[EAM (force field)] Fe4Pt3Ag2 [C2/m]: lowest optical phonon frequency at Γ (imaginary shown as negative) = 66.08 cm^-1
[DFT-r2SCAN] Cs2SnBrCl3I2 [Amm2]: conduction-band effective mass = 0.44 m_0
[DFT-r2SCAN] Zr2FeSi3 [P63/mmc]: cell volume per atom = 14.5 Å3/atom
[EV93] OCl2 [I41/amd], at a pressure of 1 GPa: computed band gap = 1.53 eV
[DFT-PBEsol] Mn3Pt5 [P2/m], +1% isotropic strain within the (001) plane: total magnetic moment per atom = 0.00 μ_B/atom
[DFT-r2SCAN] α-NbPd3, -1.5% isotropic strain within the (110) plane: DOS near EF (about ±0.2 eV) = 0.447 states/eV per atom, mean carrier speed at the Fermi energy = 4.751 10⁵ m/s, strain energy = 8.592 meV per atom, average in-plane stress (σxx + σyy)/2 (tensile > 0) = -6.040 GPa
[DFT-r2SCAN] Hf6RhPb2 [P-62m], -1% uniaxial strain along [0001]: DOS near EF (about ±0.2 eV) = 0.683 states/eV per atom, stress along the uniaxial loading direction (positive for tension) = -1.034 GPa
[vdW-DF3-opt1] Cs3PSeS2 [Cm], Cm ordering, 33% unlike pairs (remark: doubtful: it includes the strain energy of another functional's geometry): total energy with respect to the Cm configuration with 67% unlike-atom pairs = -0.099 meV per atom